First-principles data

KMn<sub>2</sub>NS (I4mm)
functional: r2SCAN+rVV10
D<sub>calc</sub>: 3.63 g cm⁻³
decomposition energy (negative if stable): 190 meV atom⁻¹
crystal binding energy relative to isolated atoms: 3.95 eV atom⁻¹

hafnium zirconium nitride Hf<sub>2</sub>Zr<sub>3</sub>N (R-3m)
functional: r²SCAN
magnetic moment per atom: 0.00 μB per atom

Cd<sub>3</sub>Cl<sub>10</sub>P<sub>12</sub>Si<sub>13</sub> (P-3)
functional: r2SCAN+rVV10
bulk elastic modulus: 31 GPa

MoFeAl<sub>4</sub> intermetallic (F222)
functional: r²SCAN
mean atomic volume: 14.4 Å3/atom

thallium manganese palladium fluoride Tl<sub>2</sub>MnPdF<sub>6</sub> (P4/mmm)
functional: HSE
calculated E<sub>g</sub> (direct): 3.06 eV
D<sub>calc</sub>: 7.12 g cm⁻³

sodium silver palladium fluoride Na<sub>5</sub>AgPdF<sub>8</sub> (Immm)
functional: r²SCAN
heat of formation: -2.38 eV atom⁻¹

Mg<sub>5</sub>Cu<sub>3</sub>Al intermetallic (C222)
functional: r²SCAN
heat of formation: -0.10 eV atom⁻¹

natisite-type Li<sub>2</sub>O<sub>5</sub>SiTi
functional: r²SCAN
magnetic moment per atom: 0.00 μB per atom